Calculated properties

r2SCAN meta-GGA predicts that orthorhombic Li3AlSb2 (Ibam, no. 72) has an average net Bader charge per Li atom of 0.88 e, an average net Bader charge per Al atom of 1.63 e and an average net Bader charge per Sb atom of -2.13 e.

r2SCAN meta-GGA predicts that La8PdCu2 (C2/m) has an average net Bader charge per La atom of 0.68 e, an average net Bader charge per Pd atom of -1.99 e and an average net Bader charge per Cu atom of -1.71 e.

r2SCAN meta-GGA predicts that monoclinic BaIr4S8 (C2/m, no. 12) has an average net Bader charge per Ba atom of 1.48 e, an average net Bader charge per Ir atom of 0.61 e and an average net Bader charge per S atom of -0.49 e.

r2SCAN meta-GGA predicts that tetragonal Ca3Zn2 (P4_2/mnm, no. 136) has an average net Bader charge per Ca atom of 1.14 e and an average net Bader charge per Zn atom of -1.71 e.

r2SCAN meta-GGA predicts that Ba3Ag2N (C2/c) has an average net Bader charge per Ba atom of 1.22 e, an average net Bader charge per Ag atom of -0.94 e and an average net Bader charge per N atom of -1.77 e.

r2SCAN meta-GGA predicts that tetragonal RbAgF3 (I4/mcm, no. 140) has an average net Bader charge per Rb atom of 0.92 e, an average net Bader charge per Ag atom of 1.21 e and an average net Bader charge per F atom of -0.71 e.

r2SCAN meta-GGA predicts that orthorhombic LaW2B6 (Immm, no. 71) has an average net Bader charge per La atom of 1.51 e, an average net Bader charge per W atom of 0.99 e and an average net Bader charge per B atom of -0.58 e.

r2SCAN+rVV10 predicts that monoclinic C14H12CuN4O4 (C2/c, no. 15) has an average net Bader charge per Cu atom of 1.17 e, an average net Bader charge per C atom of 0.50 e, an average net Bader charge per O atom of -1.24 e, an average net Bader charge per N atom of -1.33 e and an average net Bader charge per H atom of 0.18 e.

r2SCAN meta-GGA predicts that orthorhombic BaRh (Pnma, no. 62) has an average net Bader charge per Ba atom of 1.11 e and an average net Bader charge per Rh atom of -1.11 e.

r2SCAN meta-GGA gives Hf2Zn3Ga (Fmmm) an average net Bader charge per Hf atom of 1.34 e, an average net Bader charge per Zn atom of -0.61 e and an average net Bader charge per Ga atom of -0.85 e.

r2SCAN meta-GGA predicts that hexagonal La2IrSi3 (P6/mmm, no. 191) has an average net Bader charge per La atom of 1.55 e, an average net Bader charge per Ir atom of -1.78 e and an average net Bader charge per Si atom of -0.44 e.

r2SCAN meta-GGA predicts that tetragonal HfPt5P (P4/mmm, no. 123) has an average net Bader charge per Hf atom of 2.04 e, an average net Bader charge per Pt atom of -0.46 e and an average net Bader charge per P atom of 0.24 e.

r2SCAN meta-GGA gives Y2AlGe2 (Immm) an average net Bader charge per Y atom of 1.56 e, an average net Bader charge per Al atom of 0.50 e and an average net Bader charge per Ge atom of -1.80 e.

r2SCAN+rVV10 gives orthorhombic Sr3MgBr8 (C222, no. 21) an average net Bader charge per Sr atom of 1.59 e, an average net Bader charge per Mg atom of 1.72 e and an average net Bader charge per Br atom of -0.81 e.

r2SCAN meta-GGA gives triclinic MnAu4Ga (P-1, no. 2) an average net Bader charge per Mn atom of 1.05 e, an average net Bader charge per Au atom of -0.44 e and an average net Bader charge per Ga atom of 0.71 e.

r2SCAN+rVV10 gives LaAg2Br5 (C2/c) an average net Bader charge per Ag atom of 0.52 e, an average net Bader charge per La atom of 2.01 e and an average net Bader charge per Br atom of -0.61 e.

r2SCAN meta-GGA predicts that monoclinic CoTi2S4 (C2/m, no. 12) has an average net Bader charge per Co atom of 0.77 e, an average net Bader charge per Ti atom of 1.74 e and an average net Bader charge per S atom of -1.06 e.

r2SCAN+rVV10 predicts that RbTlMgCl6 (P312) has an average net Bader charge per Rb atom of 0.89 e, an average net Bader charge per Tl atom of 1.41 e, an average net Bader charge per Mg atom of 1.74 e and an average net Bader charge per Cl atom of -0.67 e.

r2SCAN meta-GGA predicts that tetragonal SrZrTaIr2 (I-4m2, no. 119) has an average net Bader charge per Sr atom of 1.35 e, an average net Bader charge per Zr atom of 1.53 e, an average net Bader charge per Ta atom of 1.11 e and an average net Bader charge per Ir atom of -1.99 e.

r2SCAN meta-GGA predicts that hexagonal Hf3Cu4Sn2 (P-62m, no. 189) has an average net Bader charge per Hf atom of 1.43 e, an average net Bader charge per Cu atom of -0.48 e and an average net Bader charge per Sn atom of -1.19 e.

r2SCAN+rVV10 predicts that EuZnCl4 (I41/a) has an average net Bader charge per Eu atom of 1.61 e, an average net Bader charge per Zn atom of 1.21 e and an average net Bader charge per Cl atom of -0.70 e.

r2SCAN+rVV10 predicts that triclinic C8H8HoNO9 (P-1, no. 2) has an average net Bader charge per N atom of -1.36 e, an average net Bader charge per H atom of 0.42 e, an average net Bader charge per Ho atom of 2.32 e, an average net Bader charge per C atom of 0.89 e and an average net Bader charge per O atom of -1.27 e.

r2SCAN meta-GGA predicts that Nb2GaC MAX phase (P6_3/mmc, no. 194) has an average net Bader charge per Nb atom of 1.28 e, an average net Bader charge per Ga atom of -0.69 e and an average net Bader charge per C atom of -1.87 e.

r2SCAN meta-GGA gives ZrTaW4 (F-43m) an average net Bader charge per Zr atom of 1.61 e, an average net Bader charge per Ta atom of 0.94 e and an average net Bader charge per W atom of -0.64 e.

r2SCAN+rVV10 predicts that monoclinic RbGeH (P2_1/m, no. 11) has an average net Bader charge per Rb atom of 0.74 e, an average net Bader charge per Ge atom of -0.26 e and an average net Bader charge per H atom of -0.48 e.

r2SCAN meta-GGA predicts that monoclinic KAgHfS3 (P2_1/m, no. 11) has an average net Bader charge per K atom of 0.84 e, an average net Bader charge per Ag atom of 0.26 e, an average net Bader charge per Hf atom of 2.24 e and an average net Bader charge per S atom of -1.12 e.

r2SCAN+U predicts that cubic YCrF6 (Fm-3m, no. 225) has an average net Bader charge per Y atom of 2.44 e, an average net Bader charge per Cr atom of 2.11 e and an average net Bader charge per F atom of -0.76 e.

r2SCAN meta-GGA gives rhombohedral CrMnGaC (R3m, no. 160) an average net Bader charge per Cr atom of 0.92 e, an average net Bader charge per Mn atom of 0.85 e, an average net Bader charge per Ga atom of -0.29 e and an average net Bader charge per C atom of -1.48 e.

r2SCAN meta-GGA gives NiCu3Zn2 (C2/m) an average net Bader charge per Ni atom of -0.24 e, an average net Bader charge per Cu atom of -0.05 e and an average net Bader charge per Zn atom of 0.19 e.

r2SCAN+rVV10 gives orthorhombic Cs2CoMnS4 (Fddd, no. 70) an average net Bader charge per Cs atom of 0.82 e, an average net Bader charge per Co atom of 0.87 e, an average net Bader charge per Mn atom of 1.15 e and an average net Bader charge per S atom of -0.92 e.

r2SCAN+rVV10 gives triclinic C2H6AuO2PS2 (P-1, no. 2) an average net Bader charge per Au atom of 0.14 e, an average net Bader charge per H atom of 0.07 e, an average net Bader charge per C atom of 0.39 e, an average net Bader charge per P atom of 2.70 e, an average net Bader charge per O atom of -1.36 e and an average net Bader charge per S atom of -0.65 e.

r2SCAN meta-GGA predicts that Ti5CoSn3 (P63/mcm) has an average net Bader charge per Ti atom of 1.11 e, an average net Bader charge per Co atom of -1.20 e and an average net Bader charge per Sn atom of -1.44 e.